First-principles data

In the lab, KTa0.5Nb0.5O3 (alloy) shows a band gap of 3.6 eV. With HSE06, we obtain for K₂TaNbO₆ (No. 99) a theoretical minimum direct band gap of 3.23 eV, a theoretical SOC-corrected band gap of 3.18 eV and a theoretical minimum direct band gap with spin-orbit coupling of 3.22 eV.